Computed values

compound, system, theory, remark, ¹¹⁵In quadrupole coupling C_Q (eQV_zz/h) [MHz], EFG asymmetry parameter η
a-In–Ga–Zn–O with cation ratio In:Ga:Zn = 5:1:6, "In atom (bonded to 6 O; 2.97 Å from the defect) at interstitial H (charge +1; as a hydroxyl; nearest metals Zn at 2.4 Å, In at 2.5 Å, In at 2.6 Å, In at 2.7 Å and In at 3.0 Å)", r²SCAN, "such values missed their lab check, which had only other elements; a learned potential made the glass; the structure isn't a minimum in HSE06", 194, 0.75